optB88-vdW gives cubic PbTi3O [Pm-3m] a density of states within about 0.2 eV of the Fermi energy of 1.137 states/eV per atom, a DOS spin polarization near E_F of -11.79 % and a largest atomic spin magnetic moment of 0.701 μ_B.
PBEsol gives a freestanding sheet of ReTiSe4 a density of states within about 0.2 eV of the Fermi energy of 0.433 states/eV per atom.
PBEsol gives cubic W2Nb [Fd-3m] a density of states within about 0.2 eV of the Fermi energy of 1.149 states/eV per atom, a G_VRH of 78.22 GPa, an isotropic Young's modulus in the Voigt–Reuss–Hill (VRH) scheme of 213.4 GPa, an elastic stiffness coefficient c11 of 340.9 GPa, an elastic stiffness coefficient c12 of 222.6 GPa and an elastic stiffness coefficient c44 of 94.29 GPa.
r²SCAN predicts that orthorhombic Sc2S3 [Fddd] (ε_[001] = -1.6%, uniaxial) has a hole effective mass (harmonic mean over directions) of 0.436 m₀, a strain energy of 1.970 meV/atom and an applied uniaxial stress (σ > 0 for tension) of -1.868 GPa.
PBEsol gives orthorhombic SnIn2Te [Pmn2_1] a density of states within about 0.2 eV of the Fermi energy of 0.096 states/eV per atom.
r2SCAN+rVV10 gives InBi4Se7 [P-3m1] an a-axis length of 4.150 Å, a unit cell dimension c of 22.81 Å, a crystal density of 7.339 g/cc and a mean NN distance of 2.878 Å.
r²SCAN predicts that rhombohedral IrBa4O6 [R-3c] has a magnetic moment of 0.09 μB/atom.
r²SCAN gives monoclinic Al2InNSb2 [Cm] a heat of formation of -0.31 eV per atom.
SevenNet-0 (machine-learned potential) predicts that V6WPd [I4/mmm] has a bulk elastic modulus of 199 GPa.
PBEsol predicts that Cd2Ti2SnO8 [C2/m] has a lowest Γ-point phonon frequency excluding acoustic modes (imaginary reported as negative) of 55.46 cm⁻¹, an average electronic part of the relative permittivity of 5.135 and a static refractive index n(0) averaged over directions of 2.266.
HSE06 predicts that orthorhombic PbSiCSn [Pmm2] (in the GeSiCSn lattice) has a theoretical electronic band gap of 0.00 eV.
r²SCAN predicts that monoclinic IrGeTe4 [P2/m] has a density of states within about 0.2 eV of the Fermi energy of 0.356 states/eV per atom.
r²SCAN gives monoclinic ordered Mg0.5Hg0.25Zn0.25S [Cm] (in the Cd2HgZnS4 lattice) a m_e* of 0.18 m₀.
r²SCAN predicts that cubic Ga4P3N [Pm-3m] has a volume per atom of 15.1 Å³/atom.
optB88-vdW predicts that hexagonal ordered Hf0.5Zr0.5N [P-6m2] (initial space group P-6m2) (remark: doubtful) has a mean magnitude of the group velocity on the Fermi surface of 4.584 10⁵ m/s.
MACE-MPA-0 (machine-learned potential) gives cubic ordered KTa0.75Nb0.25O3 [Im-3m] (biaxial ε_∥ = -2%, (111) plane) a strain energy of 10.70 meV/atom and a mean in-plane stress (negative in compression) of -6.616 GPa.
CHGNet 0.3.0 (machine-learned potential) predicts that triclinic NbMn2NiO6 [P1] has a bulk elastic modulus of 118 GPa.
PET-OMAD-S+D3(BJ) (machine-learned potential) predicts that triclinic AlGaCaSe2TeS [P1] has a volume per atom of 24.4 Å³/atom.
HSE06 gives monoclinic Pb3CaGe2O8 [C2] (ε_[010] = +0.5%, uniaxial) an a-axis length of 6.967 Å, a b of 9.893 Å, a unit cell dimension c of 6.958 Å, a crystal density of 7.123 g/cc, a mean NN distance of 1.933 Å and a smallest first-neighbour distance of calcium of 2.370 Å.
r²SCAN predicts that Cu2ZnGeS2Te2 [C2] (+1.2% biaxial strain in the (001) plane) has a volume per atom of 22.8 Å³/atom.
HSE06+D3 gives triclinic C10H12N2O4 [P-1] a theoretical electronic band gap of 5.33 eV.
PET-MAD-S 1.6 (machine-learned potential) gives tetragonal ordered CdSe0.5Te0.5 [P-4m2] a volume per atom of 32.0 Å³/atom.
r²SCAN gives TiVCr [Imma] a Debye temperature Θ_D from the average sound velocity of 430.0 K.
MACE-MPA-0 (machine-learned potential) gives monoclinic Ti3Ta2 [C2/m] (remark: doubtful: it relaxed to a cell whose proportions differ from the given one's by over 8%; without LO-TO splitting) a highest optical phonon frequency at Γ of 189 cm⁻¹.